Calculated properties

At the LDA level, a (031) slab of orthorhombic La5 Sc1 (Cmcm) shows a work function φ of 3.27 eV. According to r²SCAN, a (10-10) slab of Zr2TlC MAX phase has a work function φ of 3.69 eV. At the r²SCAN level, a (001) slab of orthorhombic C5 Li1 (Cmmm) shows a work function φ of 2.52 eV. According to r²SCAN, a (0001) slab of trigonal Au4 C9 Pt2 Ti12 (P-3m1) has a work function φ of 3.65 eV. According to r²SCAN, a (100) slab of orthorhombic Mo2 Ni3 Pd3 W1 (Pbcm) (ISPIN = 1) has a work function φ of 4.88 eV. At the r²SCAN level, a (10-1) slab of monoclinic Al9 Co3 Sc2 (C2/c) (ISPIN = 1) shows a work function φ of 3.87 eV. According to r²SCAN+rVV10, a (001) slab of tetragonal B1 N1 Ni1 Th1 (P4/nmm) has a work function φ of 2.48 eV. At the r²SCAN+rVV10 level, a (111) slab of cubic Al2 Ni1 Pt1 (Fm-3m) (ISPIN = 1) shows a work function φ of 4.48 eV.